With r2SCAN+U, we obtain for FeCrMoO6 (P21/c) a maximum on-site magnetic moment of 3.77 μ_B, a Js of 0.00 T and a lowest energy among non-FM spin configurations, referenced to FM of -122 meV per magnetic atom. With r2SCAN, we obtain for RuBi2O5 (P21/c, #14) a maximum on-site magnetic moment of 1.06 μ_B, a Js of 0.00 T and a lowest energy among non-FM spin configurations, referenced to FM of -88 meV per magnetic atom. With r2SCAN+rVV10, we obtain for Nb2MnS4 (P-3m1, #164) a maximum on-site magnetic moment of 3.97 μ_B, a Js of 0.00 T, an absolute value of the spin polarization at EF of 0.00 % and a lowest energy among non-FM spin configurations, referenced to FM of -101 meV per magnetic atom. Calculations on TiCu2O4 (P-1, #2) with r2SCAN yield a maximum on-site magnetic moment of 0.62 μ_B, a Js of 0.00 T and a lowest energy among non-FM spin configurations, referenced to FM of -28 meV per magnetic atom.